Crystal, Symmetry, Case, Functional, Remark, Result
gas-phase dissociative ionization e⁻ + HfCl3(NHtBu) → HfCl2(NHtBu) + Cl⁺ + 2 e⁻, -, -, PBE0-D3(BJ)//ωB97X-D3(BJ), not checked against measurements, thermodynamic threshold energy at 0 K 18.24 eV
the gas-phase dissociative electron attachment e⁻ + SeHEt → SeH⁻ + C2H5, -, -, PBE0-D3(BJ)//ωB97X-D3(BJ), not checked against measurements, thermodynamic threshold energy at 0 K 0.50 eV
clean (110) surface of tungsten, -, "inhibitor layer of 3-hexyne (bound by hexyne → C6H9* + ½ H2), supercell area of 1.48 nm²", rev-vdW-DF2//r²SCAN+rVV10, r2SCAN+rVV10 missed its lab check on layers' densities and losses, "saturation density of molecules, until sites are exhausted or further molecules bind over 2.0 eV more weakly than the first 3.4 molecules per nm²"
Ga1 N1, P63mc, "yttrium at a substitutional gallium site at the extrinsic stacking fault on the (0001) plane, charge state 0", PBEsol on r²SCAN geometries, not checked against measurements, segregation energy at the site closest to the fault plane (negative = bound) 0.165 eV; segregation energy at the lowest-energy site near the fault (negative = bound) 0.020 eV
cyclo[C(CH2CH2)CHCHCHCHCH] adsorbed on Ru(10-15), -, -, optB88-vdW//rev-vdW-DF2, the same calculation in rev-vdW-DF2 missed its lab check, formation energy w.r.t. CH4(g) + H2(g) 5.15 eV
SiH2I2 on the Si-terminated C49-TiSi2(021) surface (a < c < b), -, -, optB88-vdW//rev-vdW-DF2, the same calculation in rev-vdW-DF2 missed its lab check, adsorption energy E_ads (negative = bound) -0.59 eV; formation energy w.r.t. HI(g) + SiH4(g) + H2(g) -1.96 eV
c-BN, -, "B interstitial (B_i), charge 0, spin 1/2, about C2v symmetry, nucleus: B with 4 N at 1.52 to 1.57 Å, 3.55 Å from the atom with the most spin, mean of 4 alike", PBEsol on HSE06 geometries, -, ¹¹B isotropic HFCC 4.84 MHz; A_dip(¹¹B) (A∥ = A_iso + 2A_dip) 0.83 MHz; ¹¹B quadrupolar coupling constant C_Q 0.25 MHz; Voronoi atomic spin population ρ 0.005 electrons
pristine (111) facet of Cu, -, "ordered monolayer of the phosphonic acid C2H7O3P (R-PO(OH)2 → RPO3H* + ½ H2, R = ethyl), surface density 3.64 molecules per nm², 1 in each cell", BEEF-vdW on rev-vdW-DF2 geometries, not checked against measurements, "ΔE_rxn per molecule (vs uncoated surface + gas, negative if favourable) -0.93 eV; WF of the uncoated surface 4.98 eV"
"wurtzite AlN with B on 25% of the cation sites, with the dopants filling whole columns along c", -, "stress-free, Al36B12N48 cell", r²SCAN+rVV10, -, "mean Z*_⊥(Al), perpendicular to c 2.55 e; mean BEC of Al along c 2.76 e; mean Z*_⊥(B), perpendicular to c 2.28 e; mean BEC of B along c 2.23 e; mean Z*_⊥(N), perpendicular to c -2.48 e; mean BEC of N along c -2.63 e"
B4 Ti3, Immm, "(001) single crystal, transport along [100], fully diffuse surface scattering (p = 0)", r²SCAN + a Boltzmann size-effect model, not checked against measurements; its bulk resistivity comes from a calculation that missed its lab check, resistivity at 295 K for a film thickness of 5 nm 13.4 μΩ-cm; resistivity at 295 K for a film thickness of 10 nm 10.9 μΩ-cm; resistivity at 295 K for a film thickness of 20 nm 9.46 μΩ-cm
surface dissociation step AlFI* + * → AlF* + I* on Al/Rh-terminated RhAl(110), -, -, rev-vdW-DF2, this method puts whole depositions too far uphill; a pose with a barely broken bond is lower, ΔE_rxn (species adsorbed separately) -0.63 eV
an adlayer of N(CH3)3 on Rh(111), -, 1.01 nm² cell, RPBE//rev-vdW-DF2, -, "average chemisorption or physisorption energy per adsorbate at 1.0 per nm², negative if bound -0.10 eV; average chemisorption or physisorption energy per adsorbate at 2.0 per nm², negative if bound 0.13 eV; average chemisorption or physisorption energy per adsorbate at 3.0 per nm², negative if bound 0.35 eV"